According to r2SCAN+rVV10, the (110) surface of LiPbInO4 (space group P4322) has a specific surface energy of 1.06 J/m².